interstitial H in a-InGaZnO₄ at a reduced density of 5.24 g/cm³, site mean by DD-PBE0 (remark: a learned potential made the glass; not checked against measurements; some of its traps are shallow in r2SCAN, and may ionise in a larger cell) => transition level below conduction band (+1/-1) 0.06 eV, transition level below conduction band (+1/-1, after any downhill hop at each charge) 0.06 eV